Calculated properties

crystal & symmetry & theory & energy of mixing from SrCaZnAs2 and SrCaZnBi2 in the Cmc21 structure [meV/atom] \\
\hline
monoclinic AsBi$_3$Ca$_2$Sr$_2$Zn$_2$ & #8 & BEEF-vdW & 10.31 \\